When GaVO2 (C2/m) is calculated with r2SCAN+U, the bulk modulus is 136 GPa. When V2Mo6Cr (P-3m1) is calculated with r²SCAN, the bulk modulus is 255 GPa. When W2Ir3Ga (#123) is calculated with r²SCAN, the bulk modulus is 312 GPa. We ran r2SCAN+rVV10 on KPb2(CO3)2F (#194) and found that its bulk modulus is 60 GPa.